When a (10-11) film of HfB2 (about 15 Å thick, with Ti for the outermost Hf) is calculated with r2SCAN, the calculated E$_{gap}$ is 0.00 eV.
When AgAuK$_2$S$_2$ (010) (space group C2/m, no. 12) (9.5 Å thick) is calculated with HSE03, the calculated E$_{gap}$ is 2.75 eV.
When the (010) surface of Ge3Se2Te (space group P21/m) (6.1 Å film) is calculated with HISS, the calculated E$_{gap}$ is 0.81 eV.
We ran PBEsol on CsSe$_2$V (space group C2/c, no. 15) and found that its calculated E$_{gap}$ is 0.00 eV.